| formula | case | method | remark | result |
|---|---|---|---|---|
| (10-10)-oriented β-Si<sub>3</sub>N<sub>4</sub> with surface concentrations of 4.5 × 10¹⁴ NH<sub>2</sub>/cm² and 4.5 × 10¹⁴ NH/cm² | surface N atom (bonded to H and Si, and to Hf of the adsorbate; donating an H bond to N; level with the adsorbate-free surface's top heavy atom) beside the adsorbed product of the step N-H* + HfCl4 → N-HfCl3* + HCl, coverage 0.76 per nm² | PBEsol ΔSCF on r²SCAN+rVV10 geometries | its lab check passed, but had no case like this; the product may have lower forms | N 1s binding energy (referenced to the vacuum level of the adsorbate-free surface, calibrated to one measured line) 401.19 eV; N 1s core-level shift with respect to the substrate line -0.28 eV |
| α-cristobalite SiO2(101) with 4.9 single silanols per nm² | N atom (in H2HfI2N; bonded to 2 H and Hf; accepting an H bond from O) of the adsorbed product of the step O-HfI3* + NH3 → O-HfI2(NH2)* + HI (earlier: HfI4 binds at O-H and loses I as HI), coverage 0.61 per nm² | HSE06 ΔSCF on r²SCAN+rVV10 geometries | its lab check passed, but had no case like this; the product may have lower forms | N 1s binding energy (referenced to the vacuum level of the adsorbate-free surface, calibrated to one measured line) 403.89 eV |